DFT results

## NbN in Fm-3m, under a constant hydrostatic pressure of 4 GPa, in shear on (110) along [1-10], other stresses relaxed, stress and strain counted from the hydrostatic state
r2SCAN results
remark: in r2SCAN the structure is unstable, or nearly so, even before it's strained
strain normal to the plane (at 1.4% shear strain): 0.0 %
strain normal to the plane (at 3.5% shear strain): 0.3 %
strain normal to the plane (at 7% shear strain): 1.3 %
strain normal to the plane (at 10.5% shear strain): 2.8 %
strain normal to the plane (at 14% shear strain): 4.8 %
strain normal to the plane (at 17.5% shear strain): 7.5 %

## vanadium nitride in Fm-3m, no. 225, in shear on (111) along [11-2], other stresses relaxed
r2SCAN results
remark: in r2SCAN the structure is unstable, or nearly so, even before it's strained
strain normal to the plane (at 1.4% shear strain): 0.0 %
strain normal to the plane (at 3.5% shear strain): 0.2 %
strain normal to the plane (at 7% shear strain): 0.7 %
strain normal to the plane (at 10.5% shear strain): 1.8 %
strain normal to the plane (at 14% shear strain): 3.3 %
strain normal to the plane (at 17.5% shear strain): 4.4 %

## zirconium trialuminide in I4/mmm, no. 139, D023 structure, in shear on (001) along [110], other stresses relaxed
r2SCAN results
strain normal to the plane (at 19.2% shear strain): 2.1 %
strain normal to the plane (at 21% shear strain): 2.2 %
strain normal to the plane (at 24.5% shear strain): 2.5 %

## cobalt disilicide in Fm-3m, no. 225, fluorite-type structure, in shear on (110) along [001], other stresses relaxed
r2SCAN results
remark: past the first instability in r2SCAN
strain normal to the plane (at 14% shear strain): 2.7 %